r²SCAN ΔSCF gives a W atom (bonded to 1 H at 1.81 Å and 8 W at 2.64 to 3.33 Å; bonded to the added H; in the electrode's outer plane that the polarization points away from) at interstitial H (1.5 Å into the orthorhombic Hf0.5Zr0.5O2 from the electrode's outer plane that the polarization points away from) in a stack of Hf0.5Zr0.5O2 (orthorhombic) between two W(001) contacts (remark: atoms' shifts narrowly missed their lab check; one small model of the interface) a W 4f BE shift vs. the same atom without the defect of 0.02 eV.
r²SCAN ΔSCF predicts that C_O-W_In in bixbyite In2O3 (charge +3, on the In site with 6 O at 2.13 to 2.23 Å, atom: W with 1 C at 1.90 Å and 5 O at 1.95 to 2.04 Å, part of the defect) (remark: such values missed their lab check, which had only other elements) has a ΔE_B(W 4f) relative to W_In (q = +3) of -1.31 eV, an initial-state term of ΔE_B(W 4f) (reference: W on the In site, defect charge +3) of -1.18 eV and a core-hole screening contribution to the W 4f binding-energy shift with respect to substitutional W_In with charge +3 of -0.13 eV.
HSE06 ΔSCF on r²SCAN geometries predicts that Mo_W-H_i in 2H-WSe2 (2H polytype, at the measured lattice, charge +1, atom: W with 1 H at 1.91 Å and 6 Se at 2.52 to 2.55 Å, 1.9 Å from the defect) (remark: such values missed their lab check, which had only other elements) has a binding-energy shift of the W 4f photoemission peak from its position in the defect-free material of 0.74 eV.
HSE06 ΔSCF on r²SCAN geometries gives Lu_Hf-W_Hf in baddeleyite-type HfO2 (charge +1, atom: W with 7 O at 1.86 to 2.21 Å, part of the defect) (remark: such values missed their lab check, which had only other elements) a ΔE_B(W 4f) relative to W_Hf (q = +2) of -0.27 eV.
LAK ΔSCF on r²SCAN geometries predicts that a W atom (bonded to 1 H at 1.76 Å and 10 W at 2.62 to 3.21 Å; bonded to the added H; in the electrode's outer plane) at H on O's site (1.5 Å into the amorphous Al2O3 from the electrode's outer plane) in a stack of amorphous Al2O3 sandwiched between W(110) electrodes with 6.2 additional O atoms/nm² (remark: atoms' shifts narrowly missed their lab check; one small model of the interface; the stack has a lower, rebuilt form; includes a wider rearrangement of the stack; atoms move off their sites) has a W 4f BE shift vs. the same atom without the defect of -0.53 eV.
LAK ΔSCF on r²SCAN geometries predicts that a W atom (bonded to 1 O at 1.99 Å and 10 W at 2.64 to 3.28 Å; 2.3 Å from the defect's centre; in the electrode's outer plane) at an O vacancy (1.8 Å into the monoclinic HfO2(010) from the electrode's outer plane) in a stack of W(110)/m-HfO2(010)/W(110) stack with 5.6 extra O atoms per nm² (remark: atoms' shifts narrowly missed their lab check; one small model of the interface) has a W 4f BE shift vs. the same atom without the defect of -0.29 eV.